Simulation summary

LiAuH2 in R-3m / MACE-MPA-0 (machine-learned potential) / volume per atom 11.2 Å3/atom
CaAgZnSi2 in I-4m2, (001) plane strained biaxially by +3% / OFR2 / density of states within about 0.2 eV of the Fermi energy 0.223 states/eV per atom / average in-plane normal stress (+ tensile, − compressive) 4.107 GPa
PbRuTeO6 in P312, under 10 GPa / MACE-MPA-0 (machine-learned potential) / softest optical mode frequency at q = 0 (negative if unstable) 76.64 1/cm
ZrSn2S4Se2 in P3m1, -1.5% uniaxial strain along [11-20] / DD-RSH-CAM / calculated VBM–CBM gap 1.34 eV
SrBiBS4 in C2/m / rev-vdW-DF2 / volume per atom 23.2 Å3/atom
HfRh2Pd in P4/mmm / LAK / ΔE_f -0.71 eV atom⁻¹
Ca2Zn3O5 in R-3m / DFT-r2SCAN (remark: doubtful) / harmonic average of the effective mass of holes over crystal directions 0.993 m₀
MgBe2ZnS4 in P-42m, under biaxial strain of +2% in the (001) plane, other dimensions fixed / DFT-r2SCAN (remark: without LO-TO splitting) / highest-frequency Γ mode without LO–TO splitting 531 1/cm
CsCl2 in C2/m / r²SCAN+D3(BJ)-ATM+SOC / calculated E_g (direct) 2.617 eV
GaAl2N3 in C222 / DFT-r2SCAN / B_0 206 GPa
In2TeMoO8 in Cmmm / r²SCAN+D3(BJ) / volume per atom 12.2 Å3/atom
CsCaLaCl6 in P312 / PET-MAD-S 1.6 (machine-learned potential) / ΔE_f -2.66 eV atom⁻¹
LuCoIrGe2 in I-4m2, (001) plane strained biaxially by +1.5% / DFT-r2SCAN / lattice parameter along the a axis 4.052 angstrom / c-axis length 10.04 angstrom / calculated density 11.51 g cm⁻³ / avg. NN distance r_NN 2.541 angstrom / minimum first-shell distance around Co 2.397 angstrom / maximum distance from Co to its first-shell neighbors 2.397 angstrom
O3-NaCoO2 in R-3m, +2% biaxial strain in the (0001) plane / DFT (LDA) / calculated E_g (direct) 0.893 eV
NbMo2SiC4 in P3m1 / SevenNet-l3i5 (machine-learned potential) (remark: doubtful: it relaxed to a cell whose proportions differ from the given one's by over 8%) / softest optical mode frequency at q = 0 (negative if unstable) 79.29 1/cm
Ga7P6Sb in R3m, on the lattice of In7P6Sb / DFT-r2SCAN (remark: without LO-TO splitting) / highest-frequency Γ mode without LO–TO splitting 296 1/cm
K2PbSTe in P21/m / LAK / calculated VBM–CBM gap 1.48 eV
Ni9FeSn2 in Immm / DFT-PBEsol / Fe–neighbour distance averaged over the 12 closest atoms 2.487 angstrom
Ca2HfZr3Ir4 in C222 / PET-OMAD-S (machine-learned potential) / ΔE_f -0.67 eV atom⁻¹
Ta2RhPd in P4/mmm / DFT-r2SCAN / electron-phonon resistivity at 300 K 20.6 μΩ cm
V2MoCr in F-43m, +3% biaxial strain in the (001) plane / DFT-r2SCAN / softest optical mode frequency at q = 0 (negative if unstable) 223.3 1/cm
V2CSn MAX phase in P63/mmc / PBEsol+DMFT / largest long-lived d-shell local moment in the paramagnetic state 0.214 μB / highest instantaneous on-site magnetic moment of the d electrons 1.819 μB / quasiparticle mass enhancement factor m*/m_b 1.257
Cd3ZnSe4 in P-4m2 / DFT-PBEsol / effective mass of electrons 0.06 m₀
HfGeO4 in I-4m2 / DFT-PBEsol (remark: without LO-TO splitting) / highest-frequency Γ mode without LO–TO splitting 733 1/cm
CaMo2O4 in I41/amd, uniaxial strain ∥ [100]: +1.2% / DFT-PBEsol / magnetization M 0.00 μB per atom
BaMnAs in P4/nmm / DFT-PBEsol / single-crystal elastic constant C13 14.56 GPa / single-crystal elastic constant C33 30.26 GPa / single-crystal elastic constant C44 5.36 GPa / max. atomic spin moment m_s 1.904 μB / isotropic Poisson ratio (VRH) 0.280
RbPtO6Cl in P312, uniaxial strain ∥ [0001]: +0.5% / optB88-vdW / E_strain 0.073 meV/atom / σ (uniaxial, tension positive) 0.318 GPa
TiNbCN in P-3m1, on the lattice of TiMoCN / DFT-r2SCAN / density of states within about 0.2 eV of the Fermi energy 0.369 states/eV per atom
MgCu2GeTe4 in I-42m, +1.5% biaxial strain in the (001) plane / MACE-MPA-0 (machine-learned potential) / E_strain 1.966 meV/atom / average in-plane normal stress (+ tensile, − compressive) 0.717 GPa
TaTi2SiC4 in P3m1, uniaxial strain ∥ [0001]: -2.4% / DFT (LDA) / density of states within about 0.2 eV of the Fermi energy 0.282 states/eV per atom / E_strain 3.887 meV/atom / σ (uniaxial, tension positive) -4.077 GPa
InZn2 in I4/mmm / DFT-PBEsol / calculated VBM–CBM gap 0.00 eV
BaPdLiGa in R3m, lattice fixed to that of BaPdCuGa / DFT-HSE06 / softest optical mode frequency at q = 0 (negative if unstable) 39.09 1/cm